{"formula": "Mo4ZrSc", "sg": "F-43m", "xc": "SCAN", "mean density of states in a window of roughly ±0.2 eV centred on EF [states/eV per atom]": 0.725}
{"formula": "Rh2LaGe2", "sg": "I4/mmm", "xc": "DFT (PBEsol)", "mean density of states in a window of roughly ±0.2 eV centred on EF [states/eV per atom]": 0.538, "unscreened plasma energy averaged over polarisation directions [eV]": 3.984, "basal-plane Drude plasma energy ħω_p [eV]": 3.187, "intraband plasma energy for polarisation parallel to the c axis [eV]": 5.226, "ρ × λ (directional average) [10⁻¹⁶ Ω m²]": 15.71, "ab-plane ρ × λ [10⁻¹⁶ Ω m²]": 21.64}
{"formula": "MnO", "sg": "P42/mmc", "xc": "DFT (PBEsol)", "remark": "not the ground state", "mean density of states in a window of roughly ±0.2 eV centred on EF [states/eV per atom]": 0.580, "average electron speed at the Fermi level [10⁵ m/s]": 2.392, "spin polarisation of the electronic states near the Fermi level [%]": -32.15, "max. atomic spin moment ms [μB]": 2.842, "experiment": "MnO (Fm-3m): ordered moment = 4.79 μB (for Mn)"}
{"formula": "Ir2Sc3YMg4", "sg": "Amm2", "case": "-1.5% biaxial strain in the (010) plane", "xc": "HSE06 hybrid DFT", "mean density of states in a window of roughly ±0.2 eV centred on EF [states/eV per atom]": 0.319, "strain energy per atom [meV per atom]": 2.252, "average of the two in-plane principal stresses (tension taken as positive) [GPa]": -1.065}
{"formula": "VWCSi", "sg": "Pmm2", "xc": "DFT (PBEsol)", "mean density of states in a window of roughly ±0.2 eV centred on EF [states/eV per atom]": 0.566, "average electron speed at the Fermi level [10⁵ m/s]": 2.777, "polycrystalline shear modulus in the Voigt-Reuss-Hill approximation [GPa]": 101.1, "Young's modulus (Voigt–Reuss–Hill average) [GPa]": 265.8, "unscreened plasma energy averaged over polarisation directions [eV]": 3.472, "ρ × λ (directional average) [10⁻¹⁶ Ω m²]": 14.72}
{"formula": "Ga4AlAsBi4", "sg": "R3m", "case": "on the lattice of Ga4AlAsSb4", "xc": "DFT (PBEsol)", "mean density of states in a window of roughly ±0.2 eV centred on EF [states/eV per atom]": 0.076}
{"formula": "VTa2", "sg": "I4/mmm", "xc": "HSE06 hybrid DFT", "mean density of states in a window of roughly ±0.2 eV centred on EF [states/eV per atom]": 1.165, "average electron speed at the Fermi level [10⁵ m/s]": 4.813}
{"formula": "Ni2BaAs2", "sg": "C2/m", "xc": "OFR2", "mean density of states in a window of roughly ±0.2 eV centred on EF [states/eV per atom]": 0.650}
{"formula": "SrIr2As2", "sg": "I4/mmm", "xc": "DFT-LDA", "mean density of states in a window of roughly ±0.2 eV centred on EF [states/eV per atom]": 0.432}
{"formula": "Si2CGe", "sg": "P-4m2", "xc": "DFT (PBEsol)", "mean density of states in a window of roughly ±0.2 eV centred on EF [states/eV per atom]": 0.216, "average electron speed at the Fermi level [10⁵ m/s]": 5.286, "unscreened plasma energy averaged over polarisation directions [eV]": 3.486, "basal-plane Drude plasma energy ħω_p [eV]": 3.829, "intraband plasma energy for polarisation parallel to the c axis [eV]": 2.674, "ρ × λ (directional average) [10⁻¹⁶ Ω m²]": 23.68}
{"formula": "GaPtZr", "sg": "P63/mmc", "case": "+1.5% uniaxial strain along [11-20], other dimensions held", "xc": "DFT-LDA", "mean density of states in a window of roughly ±0.2 eV centred on EF [states/eV per atom]": 0.515, "strain energy per atom [meV per atom]": 3.608, "applied uniaxial stress (σ > 0 for tension) [GPa]": 4.663}
{"formula": "Ta2Pd", "sg": "P4/nmm", "case": "+2.25% shear strain between [001] and [100]", "xc": "HSE06 hybrid DFT", "mean density of states in a window of roughly ±0.2 eV centred on EF [states/eV per atom]": 0.650, "strain energy per atom [meV per atom]": 2.582, "shear component of the stress tensor [GPa]": 2.166}
{"formula": "Ru3HfN4", "sg": "Pm-3m", "xc": "r²SCAN+D3(BJ)", "mean density of states in a window of roughly ±0.2 eV centred on EF [states/eV per atom]": 0.606, "spin polarisation of the electronic states near the Fermi level [%]": -61.59, "max. atomic spin moment ms [μB]": 0.782}
{"formula": "Nb2WSi6", "sg": "C222", "xc": "HSE06 hybrid DFT", "mean density of states in a window of roughly ±0.2 eV centred on EF [states/eV per atom]": 0.205}
{"formula": "Ni2LaCaSi4", "sg": "Amm2", "case": "+3% biaxial strain in the (100) plane", "xc": "TM", "mean density of states in a window of roughly ±0.2 eV centred on EF [states/eV per atom]": 0.442}
{"formula": "W3Ti", "sg": "P2/m", "xc": "DFT (PBEsol)", "mean density of states in a window of roughly ±0.2 eV centred on EF [states/eV per atom]": 0.899, "average electron speed at the Fermi level [10⁵ m/s]": 4.101, "unscreened plasma energy averaged over polarisation directions [eV]": 6.494, "ρ × λ (directional average) [10⁻¹⁶ Ω m²]": 7.103}